## Na4AgTl3 [P-4m2]
WC results
remark: doubtful
DOS near EF (about ±0.2 eV): 0.403 states/eV per atom

## ordered Pt₂Ge₀.₂₅Si₀.₇₅ [Pm]
RPBE results
computed band gap Eg: 0.0 eV

## Na2BaSnO4 [P-6m2]
DFT (PBE) results
ΔHf: -1.7 eV per atom

## μ-Nb₆Fe₇, -1% equibiaxial strain in (0001)
MEAM (force field) results
volume per atom: 14 Å³ per atom